We ran r2SCAN on TiIr2 (100) (Cmmm, #65) (5.8 Å slab) and found that its DOS near E_F (about ±0.2 eV) is 0.967 states/eV per atom.
When the (100) surface of W5Ag3 (Immm) (8.3 Å film) is calculated with r2SCAN, the DOS near E_F (about ±0.2 eV) is 0.766 states/eV per atom.
We ran PBEsol on MoPt6Ni5 (001) (Immm, #71) (17.1 Å slab) and found that its DOS near E_F (about ±0.2 eV) is 1.252 states/eV per atom, its spin polarization near E_F is -33.26 % and its highest spin moment of any atom is 0.522 μB.
We ran r2SCAN+SOC on BaMgAuZn (R3m) and found that its DOS near E_F (about ±0.2 eV) is 0.509 states/eV per atom and its mean carrier speed at the Fermi energy is 5.789 10⁵ m/s.
We ran HSE06 on the (010) surface of GeSiCSn (Pmm2) (9.4 Å film) and found that its DOS near E_F (about ±0.2 eV) is 0.266 states/eV per atom.
We ran rMS-RPBEl on Pt7Cu4 (010) (P-1, #2) (13.8 Å slab) and found that its DOS near E_F (about ±0.2 eV) is 1.007 states/eV per atom.
We ran HSE06 on Ba4PdAu (001) (C2/c, #15) (6.4 Å slab) and found that its DOS near E_F (about ±0.2 eV) is 0.801 states/eV per atom.
When the (11-20) surface of SrRuAlO6 (P312) (10.0 Å film) is calculated with PBEsol, the DOS near E_F (about ±0.2 eV) is 0.324 states/eV per atom, the spin polarization near E_F is 8.27 % and the highest spin moment of any atom is 0.459 μB.
When La3GaO (110) (C2/m, #12) (12.4 Å slab) is calculated with r2SCAN+D3(BJ)-ATM, the DOS near E_F (about ±0.2 eV) is 0.804 states/eV per atom.
We ran HSE06 on ZrMoN (100) (P4/nmm, #129) (6.4 Å slab) and found that its DOS near E_F (about ±0.2 eV) is 0.575 states/eV per atom.
When Mg3Y3CuSi2 (P-62m, #189) is calculated with SOGGA, the DOS near E_F (about ±0.2 eV) is 0.321 states/eV per atom.
When ZnIn8 (110) (I4/mmm, #139) (14.0 Å slab) is calculated with r2SCAN (remark: doubtful), the DOS near E_F (about ±0.2 eV) is 0.358 states/eV per atom.
When Ta3W4Mo (110) (P4/mmm, #123) (9.0 Å slab) is calculated with PBEsol (remark: doubtful), the DOS near E_F (about ±0.2 eV) is 0.741 states/eV per atom.
We ran LDA on a free-standing 2D crystal of α-ruthenium(III) iodide (R-3, #148) (1-layer slab) and found that its DOS near E_F (about ±0.2 eV) is 1.455 states/eV per atom.
We ran r2SCAN+SOC on the (001) surface of TiMoSi4 (C2/m) (14.1 Å film) and found that its DOS near E_F (about ±0.2 eV) is 0.498 states/eV per atom.
When the (100) surface of VMo5 (Cmmm) (8.8 Å film) is calculated with vdW-DF3-opt2 (remark: doubtful), the DOS near E_F (about ±0.2 eV) is 0.840 states/eV per atom.
When the (0001) surface of Au2Sn3 (P63/mmc) (13.1 Å film) is calculated with r2SCAN+rVV10 (remark: doubtful), the DOS near E_F (about ±0.2 eV) is 0.529 states/eV per atom.
We ran LDA on a (110) surface slab of TiAu2Al (around 9 angstroms thick, outermost aluminum swapped out for thallium) and found that its DOS near E_F (about ±0.2 eV) is 0.720 states/eV per atom.
We ran BEEF-vdW on a (010) surface slab of TiNi5 (~10 Å thick) and found that its DOS near E_F (about ±0.2 eV) is 1.136 states/eV per atom.
We ran LDA on YCo2Zn (R3m) and found that its DOS near E_F (about ±0.2 eV) is 1.254 states/eV per atom, its mean carrier speed at the Fermi energy is 1.480 10⁵ m/s, its spin polarization near E_F is -42.20 % and its highest spin moment of any atom is 0.463 μB.
We ran LDA on Mo2Si3C5 (Imm2) and found that its DOS near E_F (about ±0.2 eV) is 0.407 states/eV per atom.
We ran LDA on SrCa2Zn2Ga2 (11-20) (R-3m, #166) (6.7 Å slab) and found that its DOS near E_F (about ±0.2 eV) is 0.876 states/eV per atom.
When Ba4SrZn5 (110) (P4/mmm, #123) (8.4 Å slab) is calculated with PBEsol, the DOS near E_F (about ±0.2 eV) is 0.902 states/eV per atom.
When the (100) surface of Mg4CuZn (I422) (13.1 Å film) is calculated with HSE12s, the DOS near E_F (about ±0.2 eV) is 0.374 states/eV per atom.
When Co5InAl4 (P4/mmm, #123) is calculated with PBEsol+SOC, the DOS near E_F (about ±0.2 eV) is 0.443 states/eV per atom.
When Cu7GaAl4 (001) (P-1, #2) (19.0 Å slab) is calculated with r2SCAN, the DOS near E_F (about ±0.2 eV) is 0.281 states/eV per atom.
We ran PBEsol on Ti2Co3Ge (10-10) (P6_3/mmc, #194) (4.2 Å slab) and found that its DOS near E_F (about ±0.2 eV) is 1.184 states/eV per atom.
We ran SCAN+rVV10 on disilicon carbide (010) (P2/m, #10) (7.7 Å slab) and found that its DOS near E_F (about ±0.2 eV) is 0.265 states/eV per atom.
We ran HSE06 on SrMgGe3 (001) (Cmcm, #63) (8.1 Å slab) and found that its DOS near E_F (about ±0.2 eV) is 0.237 states/eV per atom.
When Hf2VC3 (I4/mmm, #139) is calculated with PBEsol, the DOS near E_F (about ±0.2 eV) is 0.378 states/eV per atom.
When Cr3Co (Cmcm, #63) is calculated with BEEF-vdW (remark: doubtful), the DOS near E_F (about ±0.2 eV) is 0.749 states/eV per atom, the spin polarization near E_F is 56.13 % and the highest spin moment of any atom is 1.283 μB.
When a free-standing 2D crystal of WSeTe (C2/m, #12) (number of layers: 4) is calculated with r2SCAN+D3(BJ), the DOS near E_F (about ±0.2 eV) is 0.231 states/eV per atom.